Calculated properties

1. NaCl-type thallous bromide, +1.2% uniaxial strain parallel to [001]: DFT (PBE) lowest q = 0 optical phonon frequency ν_opt (minus sign if imaginary) 38.38 cm⁻¹, average high-frequency dielectric constant 4.554; vs measured: unstrained TlBr (CsCl type, Pm-3m): electronic permittivity 5.41
2. Y3Si2Cl (space group P-3m1): PET-OMAD-S (machine-learned potential) lowest q = 0 optical phonon frequency ν_opt (minus sign if imaginary) 90.92 cm⁻¹